Calculated properties

r2SCAN+rVV10//rev-vdW-DF2 gives Mo(PF3)3* dissociation to Mo(PF3)2* + PF3* on β-Mo2N(001) (Mo/N termination) (remark: this method puts whole depositions too far uphill) a ΔEr (each adsorbed species calculated separately) of -0.21 eV. PBEsol ΔSCF on r2SCAN+rVV10 geometries gives a surface Hf atom (bonded to 6 O, and to F of the adsorbate; 1.6 Å below the adsorbate-free surface's top heavy atom) beside reacted WF6 (split into F5H2NW (with NH2 from the slab, on Hf and O) and F (on Hf)) on aminated monoclinic HfO2(001), with 3.8 bridging NH2 and 3.8 bridging OH per nm² (coverage 0.95 per nm²) (remark: its lab check passed, but had no case like this; the surface is metastable, as it has a lower form; other products may be lower; less sure for a transition metal in a compound) a Hf 4f7/2 binding energy shift relative to the substrate peak of 0.40 eV. r2SCAN gives a single H atom inserted into amorphous Ru80P20 (one cell, most stable site, distances to neighboring Ru atoms 1.74, 1.83 and 2.11 Å, without ZPE correction) (remark: this method missed its lab check on diffusion barriers; a learned potential made the glass) a solution energy E_sol at the lowest-energy site (per atom, referenced to H2 gas) of -0.09 eV. HSE06 on r2SCAN geometries predicts that an In atom (bonded to 6 O; 3.44 Å from the defect) at an O vacancy holding one H (charge -1; as H on metal; the missing O was bonded to 2 In and 2 Zn; nearest metals Zn at 1.9 Å, In at 2.2 Å, In at 2.3 Å, Zn at 2.3 Å and Zn at 3.0 Å) in amorphous In-Ga-Zn-O (In:Ga:Zn = 3:1:1) (remark: such values missed their lab check, which had only other elements; a learned potential made the glass; it may ionize in a larger cell; metals trap two of the electrons, and in HSE06 such forms are almost never as stable as charge +1) has a QCC C_Q for In-115 of -267 MHz. r2SCAN-D4//rev-vdW-DF2 gives solid Re(Me)4O (molecular solid, C2/c, 2 f.u. per primitive cell) (remark: the same calculation in rev-vdW-DF2 missed its lab check on differences between like compounds) a static sublimation energy without vibrational contributions of 73.3 kJ mol⁻¹, a heat of sublimation at 298 K of 67.3 kJ mol⁻¹ and a D4 dispersion correction to the static sublimation energy of 39.1 kJ mol⁻¹. PBEsol on r2SCAN+rVV10 geometries gives (0001)-oriented wurtzite Al0.67Sc0.33N between shorted (110)-oriented molybdenum electrodes (8 cation planes thick, ordered alloy with zigzag chains of the rarer cation, bcc Mo strained to fit the film, abrupt single-domain model, with 1 N removed and 1 O added for each outermost cation at its top interface, polarized toward the top interface) (remark: not checked against measurements) a change in electron barrier height at the top interface relative to the stoichiometric interface of -0.51 eV. rev-vdW-DF2 gives Ru(acac)3 adsorbed on Ru(0001) precovered with 3.1 C2H5 per nm² (1.59 nm² cell, acac: acetylacetonate) a nearest-neighbour H_ads–Ru_surf distance of 1.97 Å, a nearest-neighbour O_ads–Ru_surf distance of 2.09 Å, a nearest-neighbour C_ads–Ru_surf distance of 2.19 Å, a max. C-C bond length (adsorbate) of 1.52 Å, a longest intra-adsorbate Ru-O bond length of 2.09 Å and a longest intra-adsorbate C-O bond length of 1.42 Å. G0W0@ωB97X-D3(BJ)//ωB97X-D3(BJ) predicts that gaseous HfCp2Cl2 (name: dichlorobis(cyclopentadienyl)hafnium) (remark: not checked against measurements) has an ionisation energy of occupied level 1, counted from the highest, degenerate levels grouped of 8.7 eV, an ionisation energy of occupied level 2, counted from the highest, degenerate levels grouped of 9.3 eV, an ionisation energy of occupied level 3, counted from the highest, degenerate levels grouped of 10.1 eV, an ionisation energy of occupied level 4, counted from the highest, degenerate levels grouped of 10.6 eV, an ionisation energy of occupied level 5, counted from the highest, degenerate levels grouped of 11.2 eV and an ionisation energy of occupied level 6, counted from the highest, degenerate levels grouped of 11.7 eV. r2SCAN+rVV10 predicts that a neutral N atom on Ge's site in Ge(001)-2x1:Cl (1.28 nm² simulation cell) (remark: this method missed its lab check) has an E(top layer) − E(layer 9) of 0.81 eV, a segregation energy from the ninth to the third atomic layer (under a dimer row), negative if favourable of -0.51 eV, a segregation energy from the ninth to the fourth atomic layer (under a dimer row), negative if favourable of -0.36 eV, a segregation energy from layer 9 to layer 6, negative if favorable of -0.04 eV and a segregation energy from the ninth atomic layer to the top atomic layer, with that site's Cl released to the gas as ½ Cl2, negative if favourable of 0.20 eV. HSE06 gives nitrogen vacancy near the interface of (0001)-oriented GaN with Al2SiO5 (depth 6.2 Å in GaN, interface 2 = N-polar (000-1) GaN meeting Al2SiO5, 4 Ga nearest neighbours) (remark: one site in one model; a metastable level; this method missed its lab check) a Fermi level above the amorphous Al2SiO5 VBM at which charge states +2 and +1 have equal formation energy of 1.30 eV and a separation between the amorphous Al2SiO5 conduction-band edge and the +2/+1 trap level, EC − Et of 4.42 eV. HSE06 + transition-state theory with a kT/h prefactor gives a normal Hf-O bond at the orthorhombic Hf0.5Zr0.5O2(100)/amorphous SiO2 interface (0.2 Å into the orthorhombic Hf0.5Zr0.5O2 from interface 1, total charge 0, reaction: among the atoms of Hf-O + HF, a step that breaks Zr-O, Hf-O, Hf-O, Hf-O, Si-O and F-H and forms Zr-O, Hf-O, Hf-O, Si-F and O-H) (remark: one path at one site in one model; a more direct path may be much lower; an end point may not be fully relaxed; not checked against measurements) an order of magnitude, log10(k/s⁻¹), of the forward rate with zero-point vibrational energy correction at 125 °C of -5.2 and an order of magnitude, log10(k/s⁻¹), of the forward rate with zero-point vibrational energy correction at 400 °C of 2.5. r2SCAN ΔSCF on r2SCAN+rVV10 geometries gives a C atom (bonded to O and 2 C; one of 2 alike) of intact adsorbed Ru(acac)3 on bare Mo(110) (coverage 0.65 per nm²) (remark: its lab check passed, but had no case like this; partly dissociated, with a bond stretched by over 18%; at best metastable, as a reacted form is lower; a charge-transfer final state, so the main line may lie higher) a C 1s core-level binding energy (CLBE, Fermi-level reference, aligned to one measured peak) of 286.00 eV. r2SCAN molecular dynamics gives the S primary knock-on atom (PKA) in WS2 (2H, struck atom bonded to 3 W, 168-atom supercell, T = 0 K, r2SCAN+rVV10 lattice, kick direction near 3° off [11-20], 47° from pointing at a bonded neighbour, straight-line path 0.2 Å from the S atom 3.2 Å in front, one run after a 24.8 eV kick) a kinetic energy of the primary knock-on atom at 39.26 fs of 4.69 eV, a kinetic energy of the primary knock-on atom at 58.48 fs of 0.57 eV, a kinetic energy of the primary knock-on atom at 89.48 fs of 0.42 eV, a kinetic energy of the primary knock-on atom at 131.27 fs of 2.03 eV, a kinetic energy of the primary knock-on atom at 198.7 fs of 0.87 eV and a kinetic energy of the primary knock-on atom at 294.83 fs of 0.60 eV. HSE06 on r2SCAN geometries predicts that an In atom (bonded to 5 O; to 6 O without the defect; 2.38 Å from the defect) at an O vacancy holding two H (charge +2; as one H on metal and a hydroxyl; the missing O was bonded to 3 In and 1 Ga; nearest metals Ga at 2.0 Å, In at 2.1 Å, In at 2.2 Å, In at 2.4 Å and In at 3.6 Å) in amorphous indium gallium oxide with an atomic In:Ga ratio of 3:1 (remark: such values missed their lab check, which had only other elements; a learned potential made the glass) has a QCC C_Q for In-115 of -110 MHz. LAK on r2SCAN geometries gives a Ga atom (bonded to 4 O; 3.07 Å from the defect) at interstitial H (charge -1; as H on metal; nearest metals Zn at 1.6 Å, Zn at 1.8 Å, Ga at 3.1 Å, Ga at 3.1 Å and Zn at 3.3 Å) in amorphous gallium zinc oxide with an atomic Ga:Zn ratio of 1:1 (remark: such values missed their lab check; a learned potential made the glass; usually not the lowest form at this charge; the sign means little, as η is near 1) a ⁷¹Ga NMR quadrupolar coupling parameter C_Q of 15.7 MHz. r2SCAN with a full core hole gives an O atom (neighbours Ga at 1.84 Å (which has 4 O), Ga at 1.87 Å (5 O), Ga at 1.89 Å (6 O)) in amorphous indium gallium oxide with an atomic In:Ga ratio of 1:2 (pristine, quenched model 6, 1 eV broadening, energies calibrated against the measured ZnO peak) (remark: not checked against measurements; a learned potential made the glass) an O K-edge XAS peak cross-section (1st of 2 peaks) of 1.47 Mb and an oxygen K-edge photoabsorption cross section at peak 2 of 2 of 1.02 Mb.